Calculations on Nb(NtBu)(NEt2)3 adsorbed on α-cristobalite SiO2(101) with 4.9 single silanols per nm² (molecularly adsorbed at 0.61 per nm²) with r2SCAN+rVV10 (remark: at best metastable, as a reacted form is lower in r2SCAN+rVV10) yield a shortest hydrogen bond (O-H···N, from the surface's H to the acceptor) of 1.60 Å, a largest change in Nb-N bond length on adsorption of 0.076 Å, a largest change in C-N bond length on adsorption of 0.021 Å and a largest change in C-C bond length on adsorption of -0.010 Å. Calculations on the SiI₄ adsorption complex on fully NH-terminated TiN(111), the NH sitting in the following N layer positions (molecularly adsorbed at 1.08 per nm²) with r2SCAN+rVV10 (remark: an idealized termination) yield a shortest hydrogen bond (N-H···I, from the surface's H to the acceptor) of 2.88 Å and a largest change in I-Si bond length on adsorption of 0.087 Å. Calculations on MeSO3H adsorbed on amorphous Si3N4 with 4.3 NH2 and 4.3 NH per nm² (coverage 0.86 per nm², intact) with r2SCAN+rVV10 (remark: one small patch, and a learned potential made the glass; the surface is metastable, as it has a lower form; at best metastable, as a reacted form is lower in r2SCAN+rVV10) yield a shortest hydrogen bond (N-H···O, from the surface's H to the acceptor) of 2.08 Å and a largest change in S-C bond length on adsorption of -0.016 Å. With r2SCAN+rVV10, we obtain for amorphous Al₂O₃ bearing 7.2 OH per nm², with adsorbed CO₂ (molecularly adsorbed at 0.90 per nm²) (remark: one small patch, and a learned potential made the glass; the surface is metastable, as it has a lower form; at best metastable, as a reacted form is lower in r2SCAN+rVV10) a shortest hydrogen bond (O-H···O, from the surface's H to the acceptor) of 2.15 Å and a largest change in C-O bond length on adsorption of 0.001 Å. With r2SCAN+rVV10, we obtain for iPrOH adsorbed on Si(100)-(2×1), with one NH2 and one H on each dimer, and every NH2 on the same side of the row (coverage 0.85 per nm², intact) a shortest hydrogen bond (O-H···N, from the adsorbate's H to the acceptor) of 1.86 Å and a largest change in O-H bond length on adsorption of 0.023 Å. With r2SCAN+rVV10, we obtain for Hf(NMe2)4 adsorbed on GaN(0001), with OH on three in four of the top Ga atoms and H2O on the rest (molecularly adsorbed at 0.95 per nm²) (remark: the slab has an unscreened polarization field; the surface is metastable, as it has a lower form; at best metastable, as a reacted form is lower in r2SCAN+rVV10) a shortest hydrogen bond (O-H···N, from the surface's H to the acceptor) of 2.11 Å and a largest change in Hf-N bond length on adsorption of 0.016 Å.